We ran optB88-vdW//rev-vdW-DF2 on CHCCHCCCHCO(ads) → CHCCHCCCH(ads) + CO(ads) on Ru(10-11) (remark: not checked against measurements) and found that its reaction energy with each species adsorbed separately is -0.37 eV.

When the step BH₃* + Cl* → BH₂* + HCl* on Mo(110) with a preadsorbed Cl coverage of 5.3 nm⁻² (slab area 1.12 × 10⁻¹⁴ cm² per cell) is calculated with rev-vdW-DF2 (remark: not checked against measurements; the layer rearranges into a higher form than its reference, and a lower one may exist; an adsorbed state may be short-lived), the reaction energy with each species adsorbed separately is 1.60 eV.